HF on the W-ended clean WC(0001) slab, coverage 1.14 per nm², intact
functional: vdW-DF2
shortest interfacial F-W bond, adsorbate F to substrate W: 2.57 Å

HF adsorbed on bare monoclinic WO3(001), coverage 0.92 per nm², intact
functional: r2SCAN+rVV10
shortest interfacial F-W bond, adsorbate F to substrate W: 2.33 Å
min. d(H···O), H-bond with the adsorbed molecule's F-H as the donor: 1.53 Å
largest change in F–H bond distance upon adsorption: 0.064 Å

BF₃_ads on tungsten (110)
functional: rev-vdW-DF2
nearest-neighbour F_ads–W_surf distance: 2.34 Å
nearest-neighbour B_ads–W_surf distance: 2.47 Å
longest F-B bond length in the adsorbate: 1.43 Å

HF adsorbed on the bare W₂N(001) surface (tetragonal, β-Mo₂N structure), coverage 0.68 per nm², intact
functional: vdW-DF2
remark: the surface is metastable, as it has a lower form; at best metastable, as a reacted form is lower in r2SCAN+rVV10
shortest interfacial F-W bond, adsorbate F to substrate W: 2.44 Å